Simulation summary

VPtAl$_2$ [P4/mmm, #123] by DFT (r2SCAN) -> electric field gradient (EFG) V$_{zz}$ at platinum nuclei 24.1 ×10²¹ V/m², Pt quadrupolar asymmetry parameter η$_Q$ 0.00
SrFeNiP$_2$ [I-4m2, #119] by r²SCAN+SOC -> magnetic anisotropy constant K -0.17 MJ/m³
YRhIrGe$_2$ [I-4m2, #119] by DFT (r2SCAN) -> electric field gradient (EFG) V$_{zz}$ at iridium nuclei -3.43 ×10²¹ V/m², Ir quadrupolar asymmetry parameter η$_Q$ 0.00
Ba$_8$As$_3$P$_2$ [P2/m, #10] by r²SCAN+rVV10 -> 5p orbital population per Ba atom (occupied states) 6.0, barium 5p band centre (filled states only, valence band top at zero) -13.79 eV, 4s orbital population per As atom (occupied states) 1.8, arsenic 4s band centre (filled states only, valence band top at zero) -9.34 eV, 4p orbital population per As atom (occupied states) 5.0, arsenic 4p band centre (filled states only, valence band top at zero) -1.40 eV
MnNiRh4Ga2 [P4/mmm] by r²SCAN+SOC -> orbital contribution to the Mn magnetic moment with spins oriented along the c axis 0.021 Bohr magnetons, orbital contribution to the Rh magnetic moment with spins oriented along the c axis 0.022 Bohr magnetons, orbital moment of Mn for a-axis magnetisation 0.021 Bohr magnetons, orbital moment of Rh for a-axis magnetisation 0.019 Bohr magnetons
La2O2Te [I4/mmm] by GW (G0W0 from r²SCAN) -> calculated electronic band gap 3.25 eV
LaAuO$_3$ [Pbcm, #57], 197Au Mössbauer spectrum by DFT (r2SCAN) -> gold quadrupole splitting Δ 2.12 mm/s, electric field gradient (EFG) V$_{zz}$ at gold nuclei 20.0 ×10²¹ V/m², Au quadrupolar asymmetry parameter η$_Q$ 0.04
I-43d Sc4C3(100) on P-1 HfZrO4(001) [baddeleyite (001)] by r²SCAN+rVV10 -> interface dipole barrier -1.40 eV
Zr4IrAu [P4/mmm] by DFT (r2SCAN) -> electric field gradient (EFG) V$_{zz}$ at iridium nuclei -12.4 ×10²¹ V/m², Ir quadrupolar asymmetry parameter η$_Q$ 0.00, magnitude of C$_Q$(Ir) 245 MHz, highest NQR transition frequency for Ir 122 MHz, electric field gradient (EFG) V$_{zz}$ at gold nuclei -19.4 ×10²¹ V/m², Au quadrupolar asymmetry parameter η$_Q$ 0.00
Pu$_2$N$_2$F$_7$ [Cmmm, #65] by r²SCAN+rVV10 -> magnetization M 0.82 Bohr magnetons per atom
RbLiBiF6 [P-31c] by DFT (r2SCAN) -> m$_h$ (∥ ab) 8.0 m_e
Ba$_4$AgAuO$_6$ [Cmcm, #63] by DFT (r2SCAN) -> electric field gradient (EFG) V$_{zz}$ at gold nuclei 26.6 ×10²¹ V/m², Au quadrupolar asymmetry parameter η$_Q$ 0.45, magnitude of C$_Q$(Au) 352 MHz, highest NQR transition frequency for Au 182 MHz